* Mg2Pt in I4/mcm, (101) surface: DFT (r2SCAN) specific surface energy 1.21 J m⁻²
* BaTiO$_3$ in P6$_3$/mmc, no. 194, (10$\bar{1}$0)-oriented surface, same facet, different termination: r2SCAN+rVV10 specific surface energy 1.29 J m⁻²
* CsThRe4P4 in P4/mmm, (001) surface, another cut: DFT-PBE specific surface energy 0.49 J m⁻²
* LiMgPdSn in F$\bar{4}$3m, no. 216, (100)-oriented surface: r2SCAN+rVV10 specific surface energy 1.23 J m⁻²
* LiRh$_6$As$_4$ in P$\bar{6}$m2, no. 187, (10$\bar{1}$1)-oriented surface, same facet, different termination: DFT (r2SCAN) specific surface energy 1.34 J m⁻²
* CeIr in Cmcm, no. 63, (111)-oriented surface: r2SCAN+rVV10 specific surface energy 1.44 J m⁻²
* HfZr$_2$ in C2/m, no. 12, (10$\bar{1}$)-oriented surface: DFT (r2SCAN) specific surface energy 2.04 J m⁻²
* Cs4PdPtC4 in P-3m1, (10-10) surface: r2SCAN+rVV10 specific surface energy 0.31 J m⁻²
* TaV in Cmmm, no. 65, (010)-oriented surface: r2SCAN+rVV10 specific surface energy 2.64 J m⁻²
* Li4PtIn in P6/mmm, (10-11) surface: DFT (r2SCAN) specific surface energy 0.76 J m⁻²
* SrGe$_2$ in P$\bar{3}$m1, no. 164, (11$\bar{2}$0)-oriented surface: DFT-PBE specific surface energy 0.57 J m⁻²
* WMoB$_6$ in R3m, no. 160, (10$\bar{1}$1)-oriented surface: DFT (r2SCAN) specific surface energy 2.84 J m⁻²
* BaPd$_2$As$_2$ in I4/mmm, no. 139, (001)-oriented surface: DFT (r2SCAN) specific surface energy 0.90 J m⁻²
* BaGe$_2$H in P3m1, no. 156, (01$\bar{1}$1)-oriented surface: r2SCAN+rVV10 specific surface energy 0.49 J m⁻²
* AcPd in Cmcm, no. 63, (010)-oriented surface: r2SCAN+rVV10 specific surface energy 0.85 J m⁻²
* ZrPtZn$_2$ in Fm$\bar{3}$m, no. 225, (311)-oriented surface, same facet, different termination: DFT (r2SCAN) specific surface energy 1.50 J m⁻²